{"formula": "La3RhZn2", "sg": "P4/mmm, #123", "xc": "r2SCAN", "lattice constant a [Å]": 3.693, "lattice constant c [Å]": 11.13, "density [g/cm³]": 7.119, "mean distance to the nearest neighbour [Å]": 3.160, "mean distance from La to its 8 nearest neighbours [Å]": 3.204}
{"formula": "gamma-GaSe", "sg": "R3m, #160", "case": "+1.5% shear deformation between [11-20] and [1-100]", "xc": "rVV10", "lowest optical phonon at the zone centre (negative if imaginary) [cm⁻¹]": 54.52}